Calculated properties

At the DFT (PBE) level, Na2BaSnS4 (Fddd, no. 70) shows a mean atomic volume of 27.3 Å³/atom.
At the r²SCAN+D4 level, NSOF5 (P-1, no. 2) shows a theoretical min. direct gap of 3.49 eV.